Simulation summary

PTO [Amm2], under biaxial strain of +2% in the (001) plane, other dimensions fixed
functional: GW (G0W0 from PBE)
theoretical band gap: 4.13 eV